Formula  System  Theory  Remark  Bader charge of Hf (ground state) [e]  Bader charge of Hf (with the core hole, counting its charge) [e]
bare monoclinic HfO2(001)  surface Hf atom (bonded to 5 O, and to N of the adsorbate; 0.8 Å below the adsorbate-free surface's top heavy atom) beside intact adsorbed N2H4, coverage 0.95 per nm²  r2SCAN on r2SCAN+rVV10 geometries  the surface is metastable, as it has a lower form  2.59  2.71